Simulation summary

Compound & Space group & System & Theory & Remark & Conduction band minimum below the vacuum level [eV] \\
\hline
NaTl$_2$AlF$_6$ (110) surface & Fm$\bar{3}$m, cubic & 8.8 Å thick film & HSEsol+SOC & - & 2.64 \\
Zn$_3$S$_2$Se (110) surface & Cmc2$_1$, orthorhombic & 11.3 Å thick film & vdW-DF2 & - & 4.25 \\
SnZnTe$_2$ & P6$_3$mc, hexagonal & isolated sheet, layer count 3 & optB86b-vdW & doubtful & 5.68 \\
SrH$_4$N$_2$ (001) surface & I4$_1$/amd, tetragonal & 5.5 Å thick film & hybrid DFT (HSE06) & - & 1.31 \\
Ge$_2$SnF$_8$ & - & isolated sheet & DFT (r2SCAN) & - & 3.28 \\
BeZnTe$_2$ (010) surface & Pna2$_1$, orthorhombic & 4.1 Å thick film & DFT (r2SCAN) & - & 2.92 \\
ScAgP$_2$Se$_6$ & - & isolated sheet & HISS & - & 3.59 \\
gadolinium orthoaluminate perovskite (100) surface & - & 8.0 Å thick film & DFT (r2SCAN) & - & 2.58 \\
YGaN$_2$ (11$\bar{2}$0) surface & P3m1, trigonal & 7.0 Å thick film & DFT (r2SCAN) & - & 2.00 \\
SrScCuTe$_3$ (010) surface & P2$_1$/m, monoclinic & 6.3 Å thick film & HSEsol & - & 3.57 \\
ScCuOS & P4/nmm & (101) surface, 13.2 Å film & hybrid DFT (HSE06) & - & 2.94 \\
CdHgZn$_3$Te$_5$ (11$\bar{2}$0) surface & R3m, rhombohedral & 4.4 Å thick film & BEEF-vdW & - & 3.66 \\